Calculations on CdLiCsTe$_2$ [No. 119] (temperature: 300, mass of: Cs, mass: 39.1) with Boltzmann equation in r2SCAN+rVV10, with Cs's mass set to 39.1 yield a mean lattice thermal conductivity at 300 K by the Boltzmann equation in r2SCAN, with one element's mass changed of 1.42 W/(m K), a lattice thermal conductivity in its best direction at 300 K by the Boltzmann equation in r2SCAN, with one element's mass changed of 1.72 W/(m K), a lattice thermal conductivity in its worst direction at 300 K by the Boltzmann equation in r2SCAN, with one element's mass changed of 0.80 W/(m K), a ratio of the best direction's lattice thermal conductivity to the worst's at 300 K by the Boltzmann equation in r2SCAN, with one element's mass changed of 2.15, a mean lattice thermal conductivity with one isotope of each element at 300 K by the Boltzmann equation in r2SCAN, with one element's mass changed of 1.44 W/(m K) and a mean width of the phonons, as a share of their frequency, at 300 K by the Boltzmann equation in r2SCAN, with one element's mass changed of 2.60 %. Calculations on Ta$_3$CoS$_6$ [No. 182] with r2SCAN+rVV10 yield a theoretical band gap of 0.00 eV. Experimentally, it has a band gap of 0 eV (metallic, no gap). Calculations on InNaSe$_2$ [No. 166] with r2SCAN meta-GGA yield a theoretical band gap of 1.49 eV. Calculations on CuCsSe$_2$ [No. 14] with r2SCAN meta-GGA yield a formation energy of -0.67 eV per atom.